First-principles data

| Formula | Symmetry | Functional | Unscreened plasma energy of free electrons [eV] | Least unscreened plasma energy over polarisations [eV] | Lowest plasmon [eV] | Plasmonic quality −ε1/ε2 at 633 nm | Sunlight absorbed by an opaque piece [%] | Daylight through a 10 nm film [%] |
|---|---|---|---|---|---|---|---|---|
| Ag$_5$Mg$_5$Ca$_2$ | Pmmm, #47 | DFT (r2SCAN) | 5.96 | 5.25 | 8.82 | 2.3 | 18 | 45 |